r2SCAN with semicore states run on indium gallium oxide (amorphous, 2 In per 1 Ga), O atom (bonded to 1 In and 2 Ga at 1.89 to 2.03 Å), defect-free quenched configuration #7 (remark: such values missed their lab check; a learned potential made the glass; the sign means little, as η is near 1) finished: C_Q (e²qQ/h) of ¹⁷O = 4.32 MHz
r2SCAN with semicore states run on amorphous phase of In-Ga-Zn-O with 1:4:1 cation stoichiometry, O atom (bonded to 2 In and 1 Ga at 1.85 to 2.13 Å), defect-free quenched configuration #8 (remark: such values missed their lab check; a learned potential made the glass) finished: C_Q (e²qQ/h) of ¹⁷O = 4.87 MHz
LAK on r2SCAN geometries run on amorphous Ga2O3, O atom (bonded to 3 Ga; 2.93 Å from the defect) at an O vacancy holding two H (charge 0; as two H on metals; the missing O was bonded to 3 Ga; nearest metals Ga at 1.9 Å, Ga at 2.2 Å, Ga at 2.6 Å, Ga at 2.7 Å and Ga at 2.9 Å) (remark: such values missed their lab check; a learned potential made the glass) finished: C_Q (e²qQ/h) of ¹⁷O = 4.54 MHz
r²SCAN run on indium gallium oxide (amorphous, 3 In per 1 Ga), O atom (bonded to 3 In and 1 Ga; 2.95 Å from the defect) at an O vacancy (charge +2; the missing O was bonded to 2 In and 2 Ga; nearest metals Ga at 2.3 Å, In at 2.3 Å, Ga at 2.4 Å, In at 2.6 Å and Ga at 3.4 Å) (remark: such values missed their lab check; a learned potential made the glass; includes a lasting rearrangement of the glass) finished: C_Q (e²qQ/h) of ¹⁷O = 3.27 MHz, asymmetry parameter η of the electric field gradient tensor = 0.48
LAK on r2SCAN geometries run on gallium zinc oxide (amorphous, 1 Ga per 1 Zn), O atom (bonded to 2 Ga and 2 Zn; 3.78 Å from the defect) at an O vacancy (charge 0; the missing O was bonded to 2 Ga and 1 Zn; nearest metals Ga at 1.2 Å, Ga at 1.6 Å, Zn at 2.1 Å, Zn at 2.8 Å and Ga at 3.2 Å) (remark: such values missed their lab check; a learned potential made the glass) finished: C_Q (e²qQ/h) of ¹⁷O = 2.45 MHz
r²SCAN run on gallium zinc oxide (amorphous, 2 Ga per 1 Zn), O atom (bonded to 3 Ga; 2.97 Å from the defect) at interstitial H (charge +1; as a hydroxyl; nearest metals Ga at 2.4 Å, Zn at 2.4 Å, Ga at 2.6 Å, Ga at 3.1 Å and Ga at 3.3 Å) (remark: such values missed their lab check; a learned potential made the glass) finished: C_Q (e²qQ/h) of ¹⁷O = 6.91 MHz, asymmetry parameter η of the electric field gradient tensor = 0.31
LAK on r2SCAN geometries run on non-crystalline InGaZnO4 formed by cooling at 3 kelvin per picosecond, O atom (bonded to 3 In and 1 Ga; 3.32 Å from the defect) at interstitial H (charge +1; as a hydroxyl; nearest metals Zn at 2.3 Å, Zn at 2.4 Å, Zn at 2.5 Å, Ga at 2.6 Å and In at 2.9 Å) (remark: such values missed their lab check; a learned potential made the glass; includes a lasting rearrangement of the glass) finished: C_Q (e²qQ/h) of ¹⁷O = -2.51 MHz
r²SCAN run on amorphous phase of In-Ga-Zn-O with 1:1:4 cation stoichiometry, O atom (bonded to 1 In and 3 Zn; 2.84 Å from the defect) at an O vacancy with one H 4.2 Å away (charge -1; as H on metal; the missing O was bonded to 1 In and 3 Zn; the metals nearest to the vacant site are Ga at 1.5 Å, In at 1.8 Å, Zn at 2.5 Å, Zn at 2.6 Å and Zn at 3.3 Å) (remark: such values missed their lab check; a learned potential made the glass; metals trap two of the electrons, and in HSE06 such forms are almost never as stable as charge +1) finished: C_Q (e²qQ/h) of ¹⁷O = -1.71 MHz, asymmetry parameter η of the electric field gradient tensor = 0.80